Compound, Space group, Case, Theory, Result
Heusler AlFe2Mn, -, -, DFT-PBE, DOS near EF (about ±0.4 eV) 0.853 states/eV per atom; spin polarization P close to the Fermi level 74.39 %; maximum atom-resolved spin moment 2.306 μB
CuNbO3, R-3c, "(11-20) surface, 5.1 Å film", DFT-PBEsol, EA 4.12 eV
aluminum arsenide, -, "(110) thin film, around 10 angstroms thick, outermost arsenic swapped out for antimony", DFT-PBEsol, EA 4.55 eV
rhombohedral platinum bismuth antimonide (Pt4BiSb7), R3, -, PET-OMat-S (machine-learned potential), V/N 23.8 A^3/atom